[r2SCAN] VW in No. 67: ρ = 13.28 g cm⁻³, average nearest-neighbor distance = 2.583 Å, length of lattice vector a = 3.111 Å, unit cell dimension b = 4.428 Å, c-axis lattice parameter = 8.524 Å, average of the 14 shortest interatomic distances from the V site = 2.820 Å